DFT results

| formula | theory | theoretical band gap [eV] |
|---|---|---|
| cubic double perovskite barium magnesium tungstate | HSE | 4.34 |